Crystal	Case	Functional	Remark	Result
Si(001)-(2×1):Cl surface with SB steps of the rebonded type, bare only at the reaction site	reaction Br* + H* → HBr(g) (recombinative desorption) at two neighbouring rebonded atoms at a step's foot (Si-Br and Ge-H), 4.73 nm² surface cell	r2SCAN+rVV10	the saddle may be that of another motion	d(Br–H) at the TS (bond formed) 1.43 angstrom; R(Ge-H) in the transition-state geometry, bond broken 3.70 angstrom; R(Si-Br) in the transition-state geometry, bond broken 2.64 angstrom; νi(TS), lower bound 257 cm⁻¹
a-Al2O3 with F at an areal density of 7.2 × 10¹⁴ cm⁻²	etch step HBr(g) → Br (on 1 Al) + H (on 1 O) (HBr splitting its H-Br bond, starting over Al and O), 1.11 nm² surface cell	r2SCAN+rVV10	one patch of a glass that a learned potential made; the surface is metastable, as it has a lower form	bromine–hydrogen separation in the transition state for the bond that breaks 1.58 angstrom; lower bound on the wavenumber of the unstable (imaginary) mode at the TS 446 cm⁻¹